Ga5PAs3Sb (Cm), (010) surface, 8.1 Å film by DFT (LDA) (remark: doubtful: it includes the strain energy of another functional's geometry) -> surface energy 0.75 J/m2
(001) α-Cu3V2O8 surface (P-1, No. 2), 6.1 Å thick by DFT (PBEsol) (remark: doubtful) -> surface energy 0.38 J/m2
(110) Y4ScCu5 surface (P4/mmm, No. 123), 9.6 Å thick by HSE12s (remark: doubtful: it includes the strain energy of another functional's geometry) -> surface energy 1.16 J/m2
Mg2Zn3S4Te (R3m), (11-20) surface, 7.9 Å film by DFT (PBEsol) -> surface energy 0.32 J/m2
LaIn6 (P4/nbm), (101) surface, 7.8 Å film by DFT (PBEsol) -> surface energy 0.70 J/m2
La3AuGa2 (P4/mmm), (110) surface, 5.3 Å film by DFT (PBEsol) -> surface energy 0.89 J/m2
(110) Cr3Rh7 surface (C2/m, No. 12), 14.4 Å thick by vdW-DF-cx (remark: not the ground state; doubtful: it includes the strain energy of another functional's geometry) -> surface energy 3.15 J/m2
La4ZnAl2 (R-3m), (10-11) surface, 4.5 Å film by DFT (PBEsol) -> surface energy 1.04 J/m2
BaMgAuGa2 (Imm2), (010) surface, 11.4 Å film by optB88-vdW (remark: doubtful: it includes the strain energy of another functional's geometry) -> surface energy 0.89 J/m2
(11-20) PdZnF6 surface (R-3, No. 148), 7.5 Å thick by r²SCAN+D3(BJ) -> surface energy 0.91 J/m2
(100) Na2TlPO4 surface (I-42m, No. 121), 11.2 Å thick by r²SCAN+D3(BJ) -> surface energy 0.71 J/m2
(11-20) CdGaSbTe surface (R3m, No. 160), 6.6 Å thick by DFT (r2SCAN) -> surface energy 0.40 J/m2
ZrGa2Al3 (C2/c), (001) surface, 11.7 Å film by HSE12s (remark: doubtful: it includes the strain energy of another functional's geometry) -> surface energy 0.82 J/m2
VPtB (Cmcm), (001) surface, 5.8 Å film by r²SCAN+SOC (remark: doubtful: it includes the strain energy of another functional's geometry) -> surface energy 2.82 J/m2
MgSc3In (Cmcm), (001) surface, 7.0 Å film by PET-OMat-S (machine-learned potential) -> surface energy 1.04 J/m2
(100) Pd2AsTe surface (P2_1/c, No. 14), 8.1 Å thick by PET-OMat-S (machine-learned potential) -> surface energy 0.27 J/m2